compound, system, functional, remark, result
shorted capacitor of wurtzite Al0.67Sc0.33N (0001) on Pt(111) and under Nb-ended NbN(111), "8 cation planes thick, ordered alloy with zigzag chains of the rarer cation, fcc Pt and rock-salt NbN strained to fit the film, abrupt single-domain model, polarized toward the top interface, at the interface that the polarization points toward", r²SCAN+rVV10, not checked against measurements; the top electrode is strained by up to 5.0%, areal density of contacts from the film's N to the electrode's Nb 7.2 per nm²; shortest length of contacts from the film's N to the electrode's Nb 2.48 Å; mean length of contacts from the film's N to the electrode's Nb 2.52 Å; areal density of contacts from the film's Al to the electrode's Nb 21.7 per nm²; shortest length of contacts from the film's Al to the electrode's Nb 2.80 Å; mean length of contacts from the film's Al to the electrode's Nb 2.87 Å
(0001) slab of GaN in the wurtzite structure between the NbO2 faces of shorted SrNbO3(001) electrodes, "8 cation planes thick, cubic perovskite SrNbO3 strained to fit the film, single domain, at the interface that the polarization points toward", r²SCAN+rVV10, not checked against measurements; an interface reacted; the film reconstructed here, areal density of contacts from the film's N to the electrode's Nb 2.5 per nm²; shortest length of contacts from the film's N to the electrode's Nb 1.80 Å; mean length of contacts from the film's N to the electrode's Nb 1.88 Å; areal density of contacts from the film's Ga to the electrode's Nb 8.9 per nm²; shortest length of contacts from the film's Ga to the electrode's Nb 2.69 Å; mean length of contacts from the film's Ga to the electrode's Nb 2.96 Å